r2SCAN+U gives Co2 Mn1 Na2 O6 (C2/m, #12) a Curie Weiss temperature of 1.6 K.

r2SCAN+U predicts that Al1 F6 Li1 V1 (P-31c, #163) has a Curie Weiss temperature of -3.8 K.

r2SCAN+U gives Cu1 Mg2 O8 Ta2 (C2/c, #15) a Curie Weiss temperature of 13 K.

r2SCAN+rVV10 gives S4 Sr2 V1 (P21/m, #11) (remark: Some of its fitted couplings may be false, so none of these values can be relied on) a Curie Weiss temperature of -11 K.